Task: estimate the PBEsol result for C₅Ge₆ (space group C2/m, No. 12).
Answer: Ge-site bond length averaged over the 5 nearest neighbours 2.179 Å